Simulation summary

At the r2SCAN level, intermetallic Ti4CoZn in No. 123 shows a minimum Ti–Co interatomic distance of 2.59 Å and a minimum Ti–Zn interatomic distance of 2.76 Å. At the r2SCAN level, intermetallic ScNiGa4 in No. 63 shows a minimum Ni–Ga interatomic distance of 2.33 Å, a shortest Ga–Ga bond length of 2.62 Å and a minimum Sc–Ga interatomic distance of 2.77 Å. At the r2SCAN level, Rb3AgGe4 in Pmmn shows a shortest Ge–Ge bond length of 2.54 Å, a minimum Ag–Ge interatomic distance of 2.65 Å and a minimum Rb–Ag interatomic distance of 3.41 Å. At the r2SCAN level, Ca2Cu3ZnSi4 (calcium copper zinc silicide) in No. 115 shows a minimum Cu–Si interatomic distance of 2.37 Å, a minimum Zn–Si interatomic distance of 2.45 Å and a minimum Ca–Si interatomic distance of 3.03 Å. At the r2SCAN level, intermetallic Ru2TaSn in No. 139 shows a minimum Ru–Sn interatomic distance of 2.76 Å and a minimum Ru–Ta interatomic distance of 2.76 Å. According to r²SCAN+rVV10, intermetallic BaPd2Bi in No. 59 has a minimum Pd–Bi interatomic distance of 2.78 Å and a minimum Ba–Pd interatomic distance of 3.10 Å. According to r2SCAN, La2Pd4ZnP3 (lanthanum palladium zinc phosphide) in No. 115 has a minimum Pd–P interatomic distance of 2.40 Å, a minimum Pd–Zn interatomic distance of 2.47 Å and a minimum La–P interatomic distance of 3.20 Å. At the r2SCAN level, MoCr5Ge2 (molybdenum chromium germanide) in No. 115 shows a shortest Cr–Cr bond length of 2.28 Å, a minimum Mo–Cr interatomic distance of 2.34 Å and a minimum Cr–Ge interatomic distance of 2.56 Å. According to r2SCAN, NdIr2Ge2 in P4/nmm has a minimum Ir–Ge interatomic distance of 2.44 Å and a minimum Nd–Ir interatomic distance of 3.24 Å. According to r²SCAN+rVV10, Cs4OAt2 in No. 139 has a minimum Cs–O interatomic distance of 2.79 Å and a minimum Cs–At interatomic distance of 4.03 Å. According to r2SCAN, intermetallic Ca2Mg3Ag in No. 194 has a minimum Mg–Ag interatomic distance of 2.98 Å and a minimum Ca–Mg interatomic distance of 3.49 Å. According to r²SCAN+rVV10, C12H16AuNS in P-1 has a minimum H–C interatomic distance of 1.08 Å, a minimum N–C interatomic distance of 1.16 Å, a shortest C–C bond length of 1.39 Å, a minimum C–S interatomic distance of 1.77 Å and a minimum Au–C interatomic distance of 1.95 Å. According to r²SCAN+rVV10, ZnScTe (zinc scandium telluride) in No. 166 has a shortest Zn–Zn bond length of 2.52 Å, a minimum Zn–Te interatomic distance of 2.86 Å and a minimum Sc–Te interatomic distance of 2.87 Å. According to r²SCAN+rVV10, C4H10N10O8P2Zn3 in No. 15 has a minimum N–H interatomic distance of 1.01 Å, a minimum C–N interatomic distance of 1.32 Å, a minimum P–O interatomic distance of 1.53 Å, a minimum Zn–O interatomic distance of 1.90 Å and a minimum Zn–N interatomic distance of 1.96 Å. At the r2SCAN level, HfZr2Ru5B2 (hafnium zirconium ruthenium boride) in No. 127 shows a minimum Ru–B interatomic distance of 2.21 Å, a minimum Hf–Ru interatomic distance of 2.70 Å and a minimum Zr–B interatomic distance of 2.72 Å. At the r2SCAN level, Ba5Eu in Cmmm shows a minimum Ba–Eu interatomic distance of 4.09 Å and a shortest Ba–Ba bond length of 4.34 Å. According to r²SCAN+rVV10, NbPd2Te3 (niobium palladium telluride) in No. 11 has a minimum Pd–Te interatomic distance of 2.64 Å and a minimum Nb–Te interatomic distance of 2.73 Å. According to r2SCAN, V2Rh5Pt in Amm2 has a minimum V–Rh interatomic distance of 2.64 Å and a minimum V–Pt interatomic distance of 2.67 Å. At the r2SCAN level, TiCu8Zn2 in C2/m shows a minimum Cu–Zn interatomic distance of 2.54 Å, a shortest Cu–Cu bond length of 2.55 Å and a minimum Ti–Cu interatomic distance of 2.58 Å. According to r2SCAN, intermetallic Sc13Co2 in No. 2 has a minimum Sc–Co interatomic distance of 2.46 Å and a shortest Sc–Sc bond length of 3.18 Å. According to r2SCAN, Mg4NiAg3 in P4/mmm has a minimum Mg–Ni interatomic distance of 2.67 Å and a minimum Mg–Ag interatomic distance of 2.84 Å. At the r2SCAN level, K2Rh2GeO6 in No. 12 shows a minimum Ge–O interatomic distance of 1.94 Å, a minimum Rh–O interatomic distance of 2.06 Å and a minimum K–O interatomic distance of 2.66 Å. According to r2SCAN, Pm2ScRhO6 in P21/c has a minimum Rh–O interatomic distance of 2.05 Å, a minimum Sc–O interatomic distance of 2.07 Å and a minimum Pm–O interatomic distance of 2.33 Å. At the r2SCAN level, intermetallic Y2AuZn in No. 123 shows a minimum Y–Zn interatomic distance of 3.09 Å and a minimum Y–Au interatomic distance of 3.10 Å.